DFT results

According to scalar-relativistic r²SCAN, a neutral H atom interacting with a neutral Ta atom in vacuum (putative electronic ground state) has an energy of the second-lowest electron configuration found relative to the lowest at r = 1.4 Å of 0.22 eV.
At the r²SCAN+rVV10 level, SiH$_{2}$Cl$_{2}$/fluorinated α-Al$_{2}$O$_{3}$(0001) (15.3 bridging F nm⁻²) (non-dissociative adsorption, θ = 0.73 nm⁻²) shows a net Bader charge of the adsorbate of 0.02 e and an E$_{vac}$(after adsorption) − E$_{vac}$(before adsorption) of -0.11 eV.
According to r²SCAN+rVV10, an isolated Rh atom on suspended graphene with a 555-777 reconstructed double vacancy (landing site, 70 atoms in the sheet supercell) has a work function Φ from the vacuum level on the atom's side of 3.99 eV.
At the PBE0-D3(BJ)/SMD//B3LYP-D4 level, the aqueous oxidation of the Si-Si bond of SiH2(OH)-SiH2CH3 (a cluster model of carbon-doped silicon) by peracetic acid (reactants plus 3 explicit H2O, etchant conc. 1 M, multistep oxidative route) (remark: this method missed its lab check) shows a Gibbs free energy barrier at 25 °C (largest rise from the reactants or any preceding minimum) of 69.8 kJ mol⁻¹ and a log10(k$_{Eyring}$/s⁻¹) per bond at 25 °C with 1 mol/L etchant of 0.6.
According to transition-state theory on rev-vdW-DF2//r²SCAN+rVV10, the reaction [C2H3O2]* + Hf(MeCp)2Me(OMe) → Me* + [C2H3O2]Hf(MeCp)2(OMe)* (Hf(MeCp)2Me(OMe) = methoxo(methyl)bis(methylcyclopentadienyl)hafnium) at a full inhibitor layer of acetic acid (bound by AcOH → C2H3O2* + ½ H2; 7.4 per nm²), less one molecule per cell, on clean tungsten (110) surface (1.48 nm² periodic slab, gas held at 10 Pa) (remark: not checked against measurements; from a constrained structure, not a true saddle; with estimated vibrations) has a log10(k/s⁻¹) from the adsorbed state at 250 °C of -36.2.
According to r²SCAN+rVV10, the reaction Si-C + NH3 → Si-NH2 + H-C of one molecule with one Si-C bond in amorphous Si$_{36}$N$_{22}$C$_{28}$H$_{54}$ (SiCN:H, [H] = 39 at.%) (TS for breaking one 1.92 Å Si-C bond singled out for low TS energy, attacked Si center bearing 2 N and 2 C, outgoing C attached to 1 H and 3 Si with its other bonds 93°, 102° and 146° from the one that breaks) (remark: the glass is a bond-switching model) has a Bader atomic charge Q of the attacked silicon centre of 2.88 e, a QTAIM charge of the leaving C atom of -1.97 e, an AIM charge on the nitrogen atom from the reactant molecule of -1.50 e and a net atomic charge of the transferred H from Bader analysis of 0.48 e.
According to RPBE on r²SCAN geometries, one impact of a neutral 25 eV Ar atom on restructured amorphous Si$_{3}$N$_{4}$ with fluorine and NH (incident along the normal, on a line that passes 0.33 Å from H 1.0 Å below the top and 0.78 Å from N 1.8 Å below the top, slab at 0 K, at the moment of the greatest force on the projectile) (remark: not checked against measurements; one trajectory, not a mean; a learned potential made the glass) has a potential energy U, with U = 0 for the slab at rest and the projectile infinitely far away of 8.52 eV.
At the optB88-vdW//rev-vdW-DF2 level, the elementary step (CH$_{3}$)$_{3}$CNH* + * → (CH$_{3}$)$_{3}$CN* + H* on Mo(111) (remark: not checked against measurements) shows a reaction energy relative to isolated adsorbed species, without coadsorbate interactions of -0.13 eV.